ligand-exchange intermediate for Hf(CH3O)4(g) + AlH3(g) → HfH(CH3O)3(g) + AlH2(CH3O)(g), singlet, both breaking and forming bonds present
functional: ωB97X-D3(BJ)
Al-O distance (bond that the reaction forms): 1.84 Å
Al-O Mayer bond order (bond that the reaction forms): 0.62